When HfCoAl2 (001) (Cmcm) (6.6 Å film) is calculated with DFT (r2SCAN), the surface energy γ is 2.2 J/m^2.